Computed values

Within r2SCAN, Bi2SmO4Cl (P4/mmm, no. 123) is found to have an elongation of the equilibrium morphology of 1, a flatness of the minimum-surface-energy crystal shape of 1.95, a Wulff-shape surface energy Σγ_hkl A_hkl/ΣA_hkl of 0.55 J/m2, a formation energy at a particle size of 5 nm of -2.120 eV/atom and a sphericity of the Wulff shape of 0.85.
Within r2SCAN+rVV10, ZnBa2S3 (Pnma, no. 62) is found to have an elongation of the equilibrium morphology of 1.14, a flatness of the minimum-surface-energy crystal shape of 1, a Wulff area ratio A_{hkl}/A_total for the dominant form of 37 %, a formation energy at a particle size of 5 nm of -1.847 eV/atom and a sphericity of the Wulff shape of 0.92.
Within r2SCAN+rVV10, Bi3Ca2Ba2 (C2/m, no. 12) is found to have an elongation of the equilibrium morphology of 1.07, a flatness of the minimum-surface-energy crystal shape of 1.03, a Wulff area ratio A_{hkl}/A_total for the dominant form of 31 %, a Wulff-shape surface energy Σγ_hkl A_hkl/ΣA_hkl of 0.548 J/m2, a formation energy at a particle size of 5 nm of -0.914 eV/atom and a sphericity of the Wulff shape of 0.91.
Within r2SCAN, Sc4NiTe (Pnma) is found to have an elongation of the equilibrium morphology of 1.18, a flatness of the minimum-surface-energy crystal shape of 1.047, a Wulff area ratio A_{hkl}/A_total for the dominant form of 32 %, a Wulff-shape surface energy Σγ_hkl A_hkl/ΣA_hkl of 1.05 J/m2, a formation energy at a particle size of 5 nm of -0.452 eV/atom and a sphericity of the Wulff shape of 0.94.